Computed values

Q: What does DFT-r2SCAN give for the (112) surface plane of Ce₂Ni₂Zn in Immm?
A: The surface energy per unit area is 1.02 J/m^2.

Task: estimate the DFT-r2SCAN result for the (221) surface plane of Sr₃GaO in Pm-3m.
Answer: surface energy per unit area 0.72 J/m^2

Task: estimate the DFT-r2SCAN result for the (116) surface plane of DyIr₂Si₂ in I4/mmm.
Answer: surface energy per unit area 1.92 J/m^2

Task: estimate the DFT-r2SCAN result for the (111) surface of In4SiO8 in C2/m.
Answer: surface energy per unit area 0.25 J/m^2

Task: estimate the DFT-r2SCAN result for the (101) surface plane of olivine-type NaHoGeO₄.
Answer: surface energy per unit area 1.08 J/m^2

Task: estimate the r²SCAN+rVV10 result for the (100) surface of ZnIn2GeN4 in Pmn21.
Answer: surface energy per unit area 1.82 J/m^2

Task: estimate the DFT-r2SCAN result for the (-111) surface plane of Ca₃Al₃N₅ in P-1.
Answer: surface energy per unit area 1.43 J/m^2

Task: estimate the DFT-r2SCAN result for the (021) surface plane of gamma′-Cu₃Al.
Answer: surface energy per unit area 1.48 J/m^2